PET-MAD-S 1.6 (machine-learned potential) run on SrYGa4 (I-4m2), Ba substituting for Sr, 1 in 5 finished: substitution energy = 0.36 eV
r2SCAN+D3(BJ) run on AgAl3As2Te2 (P-4m2), S atom occupying a Te lattice site (STe), site fraction 1/8 (remark: doubtful: it includes the strain energy of another functional's geometry) finished: substitution energy = -1.08 eV
SevenNet-0 (machine-learned potential) run on Ca2Ru3O8 (P1), P atom occupying an O lattice site (PO) (site 7 of 8), site fraction 1/16 finished: substitution energy = 3.21 eV
HSE run on MgLa2Zn3Ga4 (C222), Sn atom occupying a Ga lattice site (SnGa) (site 2 of 3), site fraction 1/12 finished: substitution energy = 0.17 eV
HSE run on chalcopyrite AgInSe2 (I-42d), Ca substituting for Ag, 1 in 8 (remark: doubtful: it includes the strain energy of another functional's geometry) finished: substitution energy = -2.06 eV
r²SCAN run on ZrMo2ReS8 (Pmm2), Bi atom occupying a Mo lattice site (BiMo) (site 2 of 2), site fraction 1/4 (remark: doubtful: it includes the strain energy of another functional's geometry) finished: substitution energy = 4.24 eV
SevenNet-l3i5 (machine-learned potential) run on Ba2ZnO3 (C2/c), Y atom occupying a Ba lattice site (YBa) (site 1 of 2), site fraction 1/8 finished: substitution energy = -1.07 eV
HSE run on InGaS3 (P6_1), Nb atom occupying an In lattice site (NbIn), site fraction 1/6 finished: substitution energy = -0.15 eV
r2SCAN+SOC run on Mg6InSn (P4/mmm), Pb substituting for In, 1 in 8 (remark: doubtful: it includes the strain energy of another functional's geometry) finished: substitution energy = 0.15 eV
rVV10 run on VO3 (C2/m), Cl substituting for O (site 4 of 6), 1 in 24 finished: substitution energy = 2.80 eV
r2SCAN+SOC run on Y2Co3Ge (R-3m), Zr atom occupying an Y lattice site (ZrY), site fraction 1/8 finished: substitution energy = -0.28 eV
WC run on wurtzite InP, Ni atom occupying an In lattice site (NiIn), site fraction 1/18 (remark: doubtful: it includes the strain energy of another functional's geometry) finished: substitution energy = 1.52 eV
DFT-LDA run on GeSi11 (P31m), Sb atom occupying a Si lattice site (SbSi) (site 5 of 5), site fraction 1/66 (remark: doubtful: it includes the strain energy of another functional's geometry) finished: substitution energy = 0.82 eV
r²SCAN run on wurtzite-kesterite Ag2ZnSiS4, Sb atom occupying a S lattice site (SbS) (site 2 of 4), site fraction 1/16 finished: substitution energy = 2.48 eV
r²SCAN run on Au5Cu6Zn (Immm), Hg atom occupying an Au lattice site (HgAu) (site 2 of 3), site fraction 1/15 finished: substitution energy = 0.54 eV
AM05 run on W (Pm-3n), Ta substituting for W (12-fold site), 1 in 32 (remark: doubtful: it includes the strain energy of another functional's geometry) finished: substitution energy = 0.14 eV
HSE run on WB (C2/c), Cd atom occupying a W lattice site (CdW), site fraction 1/14 finished: substitution energy = 3.75 eV
r²SCAN run on Mg2Zn2STe3 (Pm), As substituting for S, 1 in 4 finished: substitution energy = 2.61 eV
optB86b-vdW run on Ca2Mg3Ga (R-3m), Sn atom occupying a Ga lattice site (SnGa), site fraction 1/4 (remark: doubtful: it includes the strain energy of another functional's geometry) finished: substitution energy = -0.50 eV
r²SCAN run on V5Al3 (C2/m), W atom occupying a vanadium lattice site (W_V) (next to 4 Al and 8 V), site fraction 1/20 finished: substitution energy = 0.36 eV
GGA-PBEsol run on KS (P-62m), N atom occupying a S lattice site (NS) (site 1 of 2), site fraction 1/18 finished: substitution energy = 3.28 eV
PET-OMat-S (machine-learned potential) run on CrMnIrSi (F-43m), As atom occupying a Si lattice site (AsSi), site fraction 1/8 finished: substitution energy = 1.49 eV
r2SCAN+SOC run on Ni3Zn4 (P6_3/m), Au atom occupying a Zn lattice site (AuZn) (next to 9 Ni and 3 Zn), site fraction 1/16 (remark: doubtful: it includes the strain energy of another functional's geometry) finished: substitution energy = 0.52 eV
HSE run on β-CuGaO2, S atom occupying an O lattice site (SO) (site 2 of 2), site fraction 1/16 (remark: doubtful: it includes the strain energy of another functional's geometry) finished: substitution energy = 1.56 eV
GGA-PBEsol run on YTiNbIr2 (I-4m2), Ni substituting for Ir, 1 in 10 finished: substitution energy = 1.16 eV
r²SCAN run on In3Al3P5Sb (Pm), Pb atom occupying an In lattice site (PbIn) (next to 4 P), site fraction 1/6 finished: substitution energy = 1.61 eV
GGA-PBEsol run on Sr2Pd4ZnP3 (C222), Li atom occupying a Pd lattice site (LiPd) (site 1 of 3), site fraction 1/12 finished: substitution energy = -0.10 eV
HSE run on Ca6Pd5 (C2/m), Pt atom occupying a Pd lattice site (PtPd) (site 1 of 3), site fraction 1/15 finished: substitution energy = -0.49 eV
r²SCAN run on Mg2Rh6C (Fm-3m), Ge atom occupying a C lattice site (GeC), site fraction 1/4 finished: substitution energy = 1.60 eV
GGA-PBEsol run on Pb2TiNbO6 (P4/mmm), Hf atom occupying a Ti lattice site (HfTi), site fraction 1/4 finished: substitution energy = -0.44 eV
MACE-MPA-0 (machine-learned potential) run on SrCa2Pt9 (R-3m), Na atom occupying a Sr lattice site (NaSr), site fraction 1/4 finished: substitution energy = 2.07 eV
rMS-RPBEl run on MgLaZnIn (F-43m), Hg atom occupying a Zn lattice site (HgZn), site fraction 1/8 (remark: doubtful: it includes the strain energy of another functional's geometry) finished: substitution energy = -0.60 eV